Computed values

Calculations on B2 GaRu in Pm-3m, No. 221 with DFT-r2SCAN yield a density of states within about 0.2 eV of the Fermi level of 0.852 states/eV per atom, a mean Fermi velocity of 4.972 10⁵ m/s, a Drude plasma energy (mean over directions) of 7.584 eV and a resistivity times mean free path, ρλ (mean over directions) of 5.850 10⁻¹⁶ Ω m².